Within SevenNet-0 (machine-learned potential), a V(Ir)⁰ center (next to 8 Ir and 4 Pt) in FeIr6Pt (space group #123) (32-atom supercell, referenced to the pure elements) is found to have a formation enthalpy of 0.91 eV. An O(i)⁰ center in HfZrAg (space group #129) (24-atom supercell, referenced to the pure elements) was studied in MACE-MPA-0 (machine-learned potential) (remark: doubtful: it relaxed to a cell whose proportions differ from the given one's by over 8%), where its formation enthalpy equals -5.57 eV. Within HSE, a V(Se)⁰ center in ordered PbSe0.5Te0.5 (space group #25) (32-atom supercell, referenced to the pure elements) (remark: doubtful: it includes the strain energy of another functional's geometry) is found to have a formation enthalpy of 2.30 eV. A Ni(Ga)⁰ center (next to 3 Ni and 3 Pd) in La2Pd3NiGa2 (space group #156) (32-atom supercell, referenced to the pure elements) was studied in r2SCAN+rVV10, where its formation enthalpy equals 1.22 eV. A Cu(i)⁰ center in CdHg4ZnS6 (space group #8) (36-atom supercell, referenced to the pure elements) was studied in TM (remark: doubtful: it includes the strain energy of another functional's geometry), where its formation enthalpy equals 1.44 eV. A V(Zr)⁰ center in Hf2Zr2SnSe10 (space group #164) (45-atom supercell, referenced to the pure elements) was studied in r2SCAN+D3(BJ), where its formation enthalpy equals 8.39 eV. Within GGA-PBEsol, a Ti(Na)⁰ center in Na2Ti6O13 (sodium hexatitanate) (space group #12) (42-atom supercell, referenced to the pure elements) is found to have a formation enthalpy of 1.88 eV. Within r²SCAN, a neutral Nb vacancy in NbMo5Pt2 (space group P-4m2) (32-atom cell, from the pure elements) is found to have a formation enthalpy of 2.88 eV. Within r²SCAN, a V(S)⁰ center (next to 1 Ti and 2 Zr) in a sheet of Zr2TiS6 (27-atom supercell, referenced to the pure elements) (remark: doubtful) is found to have a formation enthalpy of 2.78 eV. A V(Ga)⁰ center (site 2 of 4) in ordered In0.2Ga0.8P (space group #160) (30-atom supercell, referenced to the pure elements) was studied in BLYP+D3(BJ) (remark: doubtful: it includes the strain energy of another functional's geometry), where its formation enthalpy equals 4.21 eV. A neutral Ca vacancy in CaZn (space group Cmcm) (24-atom cell, Zn-rich) was studied in GGA-PBEsol, where its formation enthalpy equals 1.58 eV. An O(i)⁰ center in FrLiWO4 (space group #82) (28-atom supercell, referenced to the pure elements) was studied in LAK (remark: doubtful: it includes the strain energy of another functional's geometry), where its formation enthalpy equals 2.28 eV.